DFT results

Calculations on Vac_Ga (q = 0) in Ti5GaSb2 [I4/mcm] (32-atom cell, from the pure elements) with PET-OMat-S (machine-learned potential) yield a defect formation energy of 2.84 eV.
Calculations on Vac_Ca (q = 0) in Ca4Zn3In [I4/mmm] (32-atom cell, from the pure elements) with DFT (r2SCAN) (remark: doubtful) yield a defect formation energy of 1.65 eV.